Simulation summary

[r2SCAN+rVV10] free-standing (011) slab of polar orthorhombic (Pca21) HfO2 with 8 cation layers, polar axis c, with 1 × (O²⁻ added on the positive face and O²⁻ taken off on the negative face) per 37 Å² cell (remark: not checked against measurements; it may have no barrier to the lower form; only metastable): eff. coordination no., cation layer 7 from the positive-polarization side = 6.3, eff. coordination no., cation layer 8 from the positive-polarization side = 4.8
[r2SCAN+rVV10] free-standing (011) slab of polar orthorhombic (Pca21) Hf0.5Zr0.5O2 with 8 cation layers, polar axis c, Hf and Zr in alternate planes, in-plane lattice relaxed, with areas as cut, with 1 × (OH⁻ added on the positive face and H⁺ added on the negative face) per 37 Å² cell (remark: not checked against measurements): eff. coordination no., cation layer 7 from the positive-polarization side = 6.8, eff. coordination no., cation layer 8 from the positive-polarization side = 5.3